DFT results

DFT-r2SCAN predicts that ZnIr2La4 (space group Cm) has a C44 of 14.8 GPa, a C55 of 8.4 GPa, a C66 of 19.2 GPa, a C15 of 1.6 GPa, a C25 of 1.7 GPa and a C35 of -8.6 GPa.